Simulation summary

[optB86b-vdW] ZrS2, Se substituting for S in a sheet, 3.12% Se: EA = 5.37 eV
[WC] Hf4TaNb3N8 [Pm]: mean density of states in a window of roughly ±0.4 eV centred on EF = 0.274 states/eV per atom
[DFT-HSE06] HfZr2Pt3Al3 [Amm2]: calculated energy band gap = 0.00 eV
[DFT-HSE06] Pd2CuIn [I4/mmm], (100) surface, 8.1-Å-thick slab: WF = 4.32 eV